DFT results

Calculations on La4RuCu (No. 15) with r2SCAN yield a CIELAB lightness L* of 81, an a* (CIELAB colour) of 0.00, a CIELAB b* (+ yellow, − blue) of 2 and a CIE 1976 a,b chroma of 2.
Calculations on RbCm(SO4)2 (No. 13) with HSE06 yield a calculated bandgap energy of 7.01 eV.
With r2SCAN, we obtain for FeGa2Se4 (No. 111) a critical temperature for antiferromagnetic order of 51 K, a magnetic ordering temperature in the mean-field approximation of 70 K, a θCW of -115 K, a magnon bandwidth of 11 meV, a maximum spin wave speed c_max of 7.8 km s⁻¹ and a minimum magnon velocity v_min of 5.2 km s⁻¹.
With r2SCAN, we obtain for LaPd15Bi4 (No. 123) a resistivity × MFP, worst axis of 65.6 ×10⁻¹⁶ Ω m².